monoclinic AlCaGaIr (space group C2/m), (001) surface, 14.2 Å thick film | r²SCAN | surface energy: 1.09 J/m^2
Au2Ag7Ga2 (space group C2/m), (010) surface, 12.0 Å film | vdW-DF-C09 (remark: doubtful: it includes the strain energy of another functional's geometry) | surface energy: 1.61 J/m^2